DFT results

Crystal, Symmetry, System, Theory, Remark, Result
Mo3VS6Se2, P3m1, "neutral S vacancy (site 3 of 6), 36-atom cell, from the pure elements", HSE06+D3(BJ), doubtful: it includes the strain energy of another functional's geometry, formation enthalpy 3.93 eV
tetragonal Ni2Ru2Mo, #107, -, SevenNet-0 (machine-learned potential), -, ΔHf 0.00 eV/atom
rhombohedral Pd3Ba8P, #166, -, DFT-r2SCAN, -, lattice parameter a 9.312 Å; c 22.97 Å
tetragonal AgCs2F5, #123, "Ba(Cs) defect, 12.5% Ba", DFT-HSE06, "doubtful: the cells may be in different spin or electronic states, so their differences needn't come from the stated change", calculated largest Eg near the Fermi energy 3.584 eV; calculated HOMO-LUMO gap 0.000 eV; M_tot per cell 5 Bohr magnetons; maximum spin magnetic moment on a single atom 0.625 Bohr magnetons
orthorhombic AlFeMgO4, #74, "Cl(O) defect (next to 2 Al, 1 Fe and 1 Mg), 1 in 16", DFT (LDA), doubtful, M_tot per cell 0.038 Bohr magnetons; maximum spin magnetic moment on a single atom 3.780 Bohr magnetons
Cs2BaI4, C2/m, "(010) surface, 12.7 Å film", SG4, -, electron affinity χ 2.05 eV
tetragonal Cs3RbBr4, I4/mmm, "potassium dopant on a rubidium site, substitution level 1/5", DFT-r2SCAN, -, lattice parameter a 7.224 Å; c 14.42 Å; average nearest-neighbor distance at the 6-coordinate dopant site 3.489 Å; lattice volume change on a per-atom basis -0.438 %
monoclinic ZrCs2Cl4Br2, #12, "neutral V(Cs) defect, 36-atom cell", DFT-r2SCAN, -, calculated largest Eg near the Fermi energy 3.575 eV; calculated HOMO-LUMO gap 0.000 eV
orthorhombic Ga2InRh2La3, #38, -, DFT (LDA), -, electronic DOS in a window of about ±0.4 eV centered on the Fermi energy 0.790 states/eV per atom
ScRu3Sn2, P-3m1, "neutral Sn vacancy (site 2 of 3), 36-atom cell, from the pure elements", DFT-r2SCAN, -, formation enthalpy 3.45 eV
TiZnBi, I4/mmm, "(100) surface, 12.5 Å film", DFT-r2SCAN, -, work function 3.95 eV
rhombohedral Ga3InAsSb3, #160, -, DFT-HSE06, doubtful: it includes the strain energy of another functional's geometry, ΔHf -0.24 eV/atom